* monoclinic Fe₂BiCl₈ (space group C2/m): r2SCAN+U+rVV10 calculated band gap 0.14 eV
* tetragonal Os₄PrB₄ (space group P4₂/n): DFT-r2SCAN states at the Fermi level per eV per atom of its element (Pr 5d) 0.30, states at the Fermi level per eV per atom of its element (Os 5d) 1.20, states at the Fermi level per eV per atom of its element (B 2p) 0.18